* near-interface Ga vacancy, SiO2 on the polar faces of GaN, GaN (0001) Ga-face against SiO2, interface 1, 5.9 Å into GaN, site bonded to 4 N: HSE06 (remark: one site in one model; this method missed its lab check) Fermi level position above the GaN VBM where the stable charge state changes between 0 and -1 1.30 eV, trap level (0/-1) below EC of GaN 1.91 eV, (0/-1) charge transition level above the a-SiO2 VBM 2.32 eV, thermodynamic transition level (0/-1), energy below the conduction band minimum of amorphous SiO2 5.15 eV
* gas-phase dissociation Nb(SiMe3)Cl4⁺ (rearranged) → NbCl4⁺ + SiMe3: ωB97M-V//ωB97X-D3(BJ) (remark: not checked against measurements) reaction energy for dissociation at 0 K 2.94 eV
* sodium-doped Hf0.5Zr0.5O2, antipolar orthorhombic phase (Pbca), 6.25% of cation sites doped, 4.69% of oxygen sites vacant as compensation, zero pressure, one Hf15Zr15Na2O61 SQS: r²SCAN+rVV10 O effective coordination number 3.4, average bond distance of O to its bonded neighbors 2.131 Å
* MoS2 monolayer after addition of O at an areal density of 5.7 per square nanometre, recoil ejection of SO2 from the surface, S at z_top − 1.18 Å (z_top = highest atom), SO2 kicked as one unit along the outward normal, bonded to the surface via 2 S-O and 1 S-Mo, A = 1.40 nm², T = 0 K: r²SCAN mean d_S-O to the surface prior to the kick 1.56 Å, interatomic distance in the S–Mo bond to the surface before momentum transfer 2.77 Å, average intra-group S-O bond length before the kick 1.42 Å, initial net Bader charge of the group 1.21 e, atoms-in-molecules (AIM) charge on the kicked S before the impulse 3.91 e, mean Bader charge ⟨q_Mo⟩ of its bonding partners before the recoil 2.32 e
* HfZrO4 (Pc, #7), W(Hf), polar orthorhombic phase, Hf and Zr in alternate (001) planes, charge 0, spin 1, about C1 symmetry, nucleus: Zr with 7 O at 2.04 to 2.26 Å, 3.44 Å from the atom with the most spin: r²SCAN on HSE06 geometries local spin population from Voronoi analysis 0.006 electrons
* gaseous Sc(vinyl)3, name: trivinylscandium: binary-encounter-Bethe (BEB) theory on Hartree-Fock orbitals with an ωB97M-V threshold (remark: not checked against measurements) electron-impact ionization rate constant (Maxwellian EEDF, Te = 2 eV) 8e-16 m³/s, electron-impact ionization rate constant (Maxwellian EEDF, Te = 3 eV) 5.5e-15 m³/s, electron-impact ionization rate constant (Maxwellian EEDF, Te = 5 eV) 3.1e-14 m³/s, electron-impact ionization rate constant (Maxwellian EEDF, Te = 10 eV) 1.4e-13 m³/s
* rutile SnO2 (P42/mnm), Ga on Sn's site, charge +1, no free-carrier scattering, 1e20 defects/cm³: r²SCAN + T-matrix and Boltzmann transport (remark: this method missed its lab check on dopants that give free carriers; the defect's scattering is probably a little low) mean phonon-defect scattering rate at 1.5 THz (force-constant perturbation only) 2.5 ns⁻¹, mean phonon-defect scattering rate at 2 THz (force-constant perturbation only) 11 ns⁻¹, mean phonon-defect scattering rate at 3 THz (force-constant perturbation only) 89 ns⁻¹, mean phonon-defect scattering rate at 4 THz (force-constant perturbation only) 78 ns⁻¹, mean phonon-defect scattering rate at 6 THz (force-constant perturbation only) 100 ns⁻¹, mean phonon-defect scattering rate at 8 THz (force-constant perturbation only) 100 ns⁻¹
* amorphous In-Ga-Zn oxide (In:Ga:Zn = 1:3:6), In atom (bonded to 5 O at 2.10 to 2.18 Å), defect-free, quenched sample 5: HSE06 on r²SCAN geometries (remark: such values missed their lab check, which had only other elements; a learned potential made the glass) C_Q(¹¹⁵In) 348 MHz